monoclinic Pb4FeSb6S14 in P21/c; HSE06 hybrid DFT; computed lowest direct bandgap 1.99 eV